Computed values

We ran PBE+D3(BJ) on a sheet of β-InSe in P63/mmc (1 layer) and found that its E_f is -0.41 eV/atom.

We ran HSE06@PBE on Ga5In2AlAs8 in I-4m2, tetragonal and found that its theoretical energy band gap is 1.02 eV.

We ran PBE on neutral antisite Cu on the Sb sublattice (Cu_Sb) in CuSrSb in P63/mmc, hexagonal (24-atom cell, from the pure elements) and found that its defect formation enthalpy ΔH_f is 2.63 eV.

We ran WC on a neutral F vacancy defect (Vac_F) in cubic cadmium difluoride (24-atom cell) and found that its theoretical largest E_g near the Fermi energy is 2.571 eV and its theoretical gap between the highest occupied and lowest unoccupied levels is 0.000 eV. In the lab, undoped CdF2 (Fm-3m) shows a band gap of 8.0 eV (approximate value).

We ran r2SCAN on the (001) surface of rock-salt YAs in Fm-3m (11.7 Å film) (remark: doubtful: it includes the strain energy of another functional's geometry) and found that its surface energy per unit area is 0.74 J/m^2.

We ran r2SCAN on a (100)-oriented surface of Ni2CoSi6 in I4/mmm, tetragonal (5.7 Å film) (remark: doubtful: it includes the strain energy of another functional's geometry) and found that its surface energy per unit area is 1.74 J/m^2.

When a neutral Si interstitial in SiGe in Cm (36-atom cell, Si-rich) is calculated with PBEsol (remark: doubtful: it includes the strain energy of another functional's geometry), the defect formation enthalpy ΔH_f is 2.86 eV.

When PbMg5 in R32, rhombohedral is calculated with TPSS (remark: doubtful), the DOS within ~0.4 eV of E_F is 0.469 states/eV per atom.